Calculated properties

free-standing (111) slab of nonpolar orthorhombic (Pbcn) HfO2 with 5 cation layers, Miller indices referred to a 4.9 × 5.7 × 5.2 Å cell, 2 H2O adsorbed per 48 Å² surface cell on each side
functional: r2SCAN+rVV10
remark: not checked against measurements
mean bond length in cation plane 1 from each surface, averaged over both sides: 2.074 Å
mean bond length in cation plane 2 from each surface, averaged over both sides: 2.081 Å
mean bond length in cation plane 3 from each surface, averaged over both sides: 2.080 Å

alpha-Si3N4 (space group P31c), Re on Si's site, on the 6c site with 4 N neighbours at a mean 1.74 Å, with the pure elements as reservoirs
functional: HSE
remark: a hybrid suits this metal reservoir poorly; not checked against measurements
formation energy (EF = Eg/2): 5.64 eV
defect charge state q (EF at midgap): 0.00 e
defect formation energy at the valence band maximum (q = +2): 2.69 eV
defect formation energy at the valence band maximum (q = +1): 3.22 eV
defect formation energy at the valence band maximum (q = 0): 5.64 eV
defect formation energy at the valence band maximum (q = -1): 9.24 eV

Ta impurity in the Σ5 (001) twist GB of fcc Rh, one impurity atom per 0.72 nm²
functional: GGA-PBEsol
remark: only its sign in r2SCAN was checked against measurements
Rice-Wang strengthening energy per solute atom (positive = strengthening, negative = embrittling), solute in its most stable site on either fracture surface: -0.20 eV

fluorinated (-111) facet of m-ZrO2 carrying 18.0 F per square nanometre, ligand transfer F* + SiCl4 → Cl* + SiFCl3, which hands Cl to a top Zr atom (originally bonded to 5 F and 3 O), 1.33 nm^2 surface supercell
functional: HSE06-D3(BJ)//r2SCAN+rVV10
remark: not checked against measurements; the starting site has a lower form; the surface is metastable, as it has a lower form
adsorption energy before reaction (negative if bound): -0.59 eV
reaction energy from the separated reactants to the separated products: -0.16 eV
reaction energy before product desorption, relative to the separated reactants: -0.18 eV

F⁻-assisted hydrolysis of the Si–N bond in the silicon nitride cluster model Si(OH)3-NHSiH3 in aqueous solution, 3 additional explicit water molecules, 1 M etchant, associative pathway, not the lowest path found
functional: ωB97M-V/SMD//B3LYP-D4
remark: this method missed its lab check; ωB97M-V's Si-N barriers are far below those from measured etch rates
overall free-energy barrier ΔG‡ (25 °C, largest climb from the reactants or any earlier minimum): 89.5 kJ/mol

V_O in a-InGaZnO4 (cooling rate 3 K/ps), sample of 31 electron-trapping sites, Fermi energy at the conduction band edge
functional: r²SCAN
remark: a learned potential made the glass; not checked against measurements
proportion of sites with a stable charge of +2: 84 %
proportion of sites with a stable charge of 0: 16 %

tungsten hemicarbide (space group No. 162), migration of the aluminum interstitial
functional: optB86b-vdW on r2SCAN geometries
remark: not checked against measurements
migration energy in the (001) plane: 1.05 eV
migration energy for three-dimensional diffusion: 2.31 eV
formation energy of the highest transition state for Al migration, referenced to bulk Al: 5.50 eV

Al2O3 on SiO2/Si(001), mean line of the regular Al atoms inside the amorphous Al2O3 in a stack
functional: PBEsol ΔSCF on HSE06 geometries
remark: one small model of the interface
depth of the Al 2p core level below the Si valence band maximum, calibrated using one measured XPS peak: 75.62 eV

gallium mononitride, complex formed by scandium at the gallium position and a vacancy on the gallium sublattice (Sc(Ga)–V(Ga)), net spin moment: 1 μB for charge -2, 0 μB for charge -3
functional: HISS
generalized coordinate change ΔQ, charge states -2/-3: 1.70 amu^½ Å
peak atomic displacement for the -2/-3 charge-state pair: 0.11 Å

bulk GaAs (F-43m) in which 3.7% of the gallium sites are occupied by carbon (impurity density 8.1×10²⁰ cm⁻³), regularly spaced neutral dopants, constrained to the pristine r2SCAN cell, no SO coupling
functional: TASK on r2SCAN geometries
remark: not checked against measurements; one dopant per cell can't show mixed charge states
free-carrier-to-dopant ratio n_free/N_dop (carriers in host bands): 0.00

iridium (space group No. 225), freestanding 1.78 nm (111) film, 8-atomic-layer slab, ordered H adsorption on the top side at a coverage of 7.8 × 10¹⁴ atoms/cm²
functional: PBEsol on rescaled r2SCAN geometries
remark: this method missed its lab check on elements' work functions
work function Φ averaged over both faces: 5.54 eV

Ge(100)-(2×1):H with one H per dimer atom, etch step (*Ge)GeF3 + HF(g) + H2O(g) → *GeH + GeF4(g) + H2O(g) (HF breaking the last Ge-Ge back bond, with H2O as the proton's relay; once the site has reacted with 2 HF), supercell cross-section 1.28 nm²
functional: RPBE//r2SCAN+rVV10
remark: not checked against measurements; may include the relief of strain in an etched pit
reaction energy from separated reactants to separated products: -0.04 eV
energy of the adsorbed products relative to the separated reactants: 0.96 eV
product desorption energy (total for both gas molecules): -1.00 eV

Cu(111) (clean surface), bis(ethylcyclopentadienyl)ruthenium adsorbed on a full inhibitor layer of pyridine (bound by pyridine → C5H4N* + ½ H2; 4.7 per nm²), 1.48 nm² surface unit cell, gas-phase pressure of 10 Pa
functional: transition-state theory on r2SCAN+rVV10
remark: not checked against measurements; with estimated vibrations
log₁₀ of the equilibrium fractional surface coverage of the undissociated molecule at 250 °C, reactions excluded: -9.2

monoclinic gallium sesquioxide, tungsten at the gallium position (W(Ga)), octahedral Ga position, defect charge +3, N_defect = 1 x 10^20 cm^-3, carrier scattering of phonons omitted
functional: PBEsol (partly with r2SCAN force constants) + T-matrix and Boltzmann transport
remark: the same calculation in r2SCAN missed its lab check on dopants that give free carriers; the change in the bonds probably reaches beyond the atoms calculated; the longest shear waves are probably too slow
mode-averaged phonon scattering rate at 1 THz due solely to defect-induced mass disorder: 0.30 ns⁻¹

amorphous In-Ga oxide (In:Ga = 1:1), In atom (bonded to 6 O at 2.10 to 2.36 Å) (the higher in coupling of 2 such), defect-free, quenched sample 3
functional: r²SCAN
remark: such values missed their lab check, which had only other elements; a learned potential made the glass
C_Q (e²qQ/h) of ¹¹⁵In: 160 MHz
ηQ: 0.46

amorphous In-Ga-Zn oxide (In:Ga:Zn = 1:3:2), O atom (bonded to 2 Ga and 1 Zn; 3.02 Å from the defect) at an O vacancy holding two H (charge 0; as two H on metals; the missing O was bonded to 2 Ga and 1 Zn; nearest metals Ga at 1.9 Å, Ga at 2.0 Å, Zn at 2.2 Å, Ga at 3.1 Å and Ga at 3.2 Å)
functional: LAK on r2SCAN geometries
remark: such values missed their lab check; a learned potential made the glass
C_Q (e²qQ/h) of ¹⁷O: 3.98 MHz

non-crystalline SiBCN with 8 atom % H (represented by Si28B24N54C8H10), one CO2 molecule, at rest in the lowest-energy site of one cell, centered 2.78 Å from the nearest atom of the pristine glass, shortest contact O–H 2.20 Å
functional: r2SCAN+rVV10
remark: the glass is a bond-switching model; for the intact gas, which may also react with the glass
7th largest harmonic wavenumber of the guest species with the host immobilized: 120 cm^-1
8th largest harmonic wavenumber of the guest species with the host immobilized: 80 cm^-1
9th largest harmonic wavenumber of the guest species with the host immobilized: 70 cm^-1

a-In–Ga–Zn–O with cation ratio In:Ga:Zn = 2:1:3, O atom (bonded to 3 In; to 3 In and 1 Zn without the defect; 3.38 Å from the defect) at interstitial H (charge -1; as a hydroxyl; nearest metals Zn at 2.5 Å, Zn at 2.5 Å, Zn at 2.6 Å, In at 2.7 Å and In at 2.7 Å)
functional: HSE06 on r2SCAN geometries
remark: such values missed their lab check; a learned potential made the glass; metals trap two of the electrons, and in HSE06 such forms are almost never as stable as charge +1; includes a lasting rearrangement of the glass
C_Q (e²qQ/h) of ¹⁷O: 4.37 MHz

aluminium arsenide, antimony at the aluminum position (Sb(Al)), charge state +2, free-carrier scattering neglected, defect concentration 1 × 10²⁰ cm⁻³, T = 300 K, RTA
functional: PBEsol (partly with r2SCAN force constants) + T-matrix and Boltzmann transport
remark: the same calculation in r2SCAN missed its lab check on dopants that give free carriers; the defect's scattering is probably a little low; from a small supercell, whose images affect the defect strongly
frequency up to which the spectral thermal conductivity integrates to 50% of κ_lat: 1.5 THz
phonon mean-free-path threshold below which 50% of heat conduction occurs: 210 nm

elemental tantalum (space group No. 229), under equibiaxial tensile strain in the (111) plane, relaxed along the normal
functional: r²SCAN
remark: past the first instability in r2SCAN
length of the most stretched Ta–Ta bond at 8% biaxial strain: 3.043 Å
length of the most stretched Ta–Ta bond at 10% biaxial strain: 3.092 Å
length of the most stretched Ta–Ta bond at 12% biaxial strain: 3.142 Å
length of the most stretched Ta–Ta bond at 14% biaxial strain: 3.193 Å
length of the most stretched Ta–Ta bond at 16% biaxial strain: 3.243 Å
length of the most stretched Ta–Ta bond at 18% biaxial strain: 3.294 Å

regular bond between two silicon atoms near the Si(001)/Si4O5N2 interface, 0.1 Å into the amorphous Si4O5N2 from interface 2, total charge +1, reaction: Si-H-Si → Si-Si + H on a nearby anion
functional: HISS
remark: one path at one site in one model; an end point may not be fully relaxed; more than one step, with one saddle converged; the path dips below its start; not checked against measurements
forward barrier height: 1.24 eV

F-loss channel forming SrF⁻ in DEA to gaseous SrF2
functional: PBE0-D3(BJ)//ωB97X-D3(BJ)
remark: not checked against measurements
thermodynamic threshold energy at 0 K: 4.84 eV

amorphous SiO2 with a surface Si-CH3 density of 4.1 nm⁻², Co atom (in a molecule with no bond to the surface; bonded to 5 C and Co; one of 2 alike) of intact adsorbed dicobalt hexacarbonyl tert-butylacetylene, surface coverage 0.69 nm⁻²
functional: r2SCAN on r2SCAN+rVV10 geometries
remark: one small patch, and a learned potential made the glass
Bader effective charge of cobalt in the ground state: 0.55 e
Bader atomic charge q(Co) in the core-hole final state, hole charge counted: 0.39 e
adsorbate Bader electron gain in the core-hole state (overstates charge transfer): 0.04

half-Heusler LiInSn, r2SCAN-relaxed structure
functional: PBEsol + Boltzmann transport with a constant relaxation time
remark: the same calculation in r2SCAN missed its lab check on Hall coefficients for a constant mean free path
ordinary Hall coefficient for ωcτ ≪ 1 at 295 K (RH < 0 for electrons): -39.5 ×10⁻¹⁰ m³/C